Simulation summary

1. monoclinic hafnia, carbon-for-oxygen substitution, on the O site with 3 Hf neighbours at a mean 2.08 Å, net spin 1 μB at charge +3 and 0 μB at charge +2: HISS (remark: it has rearranged away from the named sites; one charge is never the lowest (negative U); the spin is unsure; the host also self-traps holes; such values missed their lab check) spectral width of the emission at T = 0 K (h⁺ capture, initial q = +2) 0.58 eV
2. 4H-SiC in P63mc, Ti on Si's site next to a vacancy of C, on the hexagonal site of C and the quasi-cubic site of Si, net spin 1 μB at charge +1 and 0 μB at charge 0: HISS (remark: the spin is unsure; a lower electronic state was found; such values missed their lab check) free-to-bound emission linewidth at 0 K (electron capture in charge state +1) 0.42 eV, spectral width of the emission at T = 0 K (h⁺ capture, initial q = 0) 0.40 eV
3. monoclinic ZrO2 in P21/c, Hg on Zr's site, net spin 1 μB at charge +1 and 0 μB at charge 0, in a metastable form at charge +1: DD-r2SCAN (remark: such values missed their lab check) free-to-bound emission linewidth at 0 K (electron capture in charge state +1) 0.52 eV
4. GaN (gallium(III) nitride), titanium-for-gallium substitution, net spin 0 μB at charge +1 and 1 μB at charge 0: HSE (remark: such values missed their lab check) spectral width of the emission at T = 0 K (h⁺ capture, initial q = 0) 0.51 eV
5. Si (silicon), antimony on a lattice site neighboring selenium on a lattice site, net spin 0 μB at charge +1 and 1 μB at charge 0: r²SCAN (remark: it has rearranged away from the named sites; depends on the cell's size; such values missed their lab check) spectral width of the emission at T = 0 K (h⁺ capture, initial q = 0) 0.07 eV
6. beta-silicon nitride, magnesium-for-silicon substitution neighboring a missing nitrogen atom, on the N site with 3 Si neighbours at a mean 1.73 Å, net spin 0 μB at charge +1 and 1 μB at charge 0: HSE (remark: one charge is never the lowest (negative U); such values missed their lab check) free-to-bound emission linewidth at 0 K (electron capture in charge state +1) 0.63 eV
7. beta-gallium(III) oxide, lithium-for-gallium substitution, on the Ga site with 4 O neighbours at a mean 1.84 Å, net spin 2 μB at charge 0 and 1 μB at charge -1: HSE (remark: such values missed their lab check) free-to-bound emission linewidth at 0 K (electron capture in charge state 0) 0.49 eV
8. α-quartz SiO2 in P3221, Pd on Si's site, net spin 2 μB at charge 0 and 1 μB at charge -1, in a metastable form at charge -1: HISS (remark: the spin is unsure; a lower state was found; such values missed their lab check) free-to-bound emission linewidth at 0 K (electron capture in charge state 0) 0.58 eV, spectral width of the emission at T = 0 K (h⁺ capture, initial q = -1) 0.58 eV
9. α-aluminum oxide, iridium at an interstitial site, net spin 1 μB at charge +2 and 0 μB at charge +1: HSE (remark: such values missed their lab check) free-to-bound emission linewidth at 0 K (electron capture in charge state +2) 0.62 eV, spectral width of the emission at T = 0 K (h⁺ capture, initial q = +1) 0.66 eV
10. monoclinic InGaZnO₄ (IGZO) in P2/m, no. 10, sulfur-for-oxygen substitution, with its cations ordered, on the O site with 1 Ga + 3 In neighbours at a mean 2.15 Å, net spin 1 μB at charge +1 and 0 μB at charge 0, in a metastable form at charge +1: HISS (remark: one charge is never the lowest (negative U); such values missed their lab check) free-to-bound emission linewidth at 0 K (electron capture in charge state +1) 0.52 eV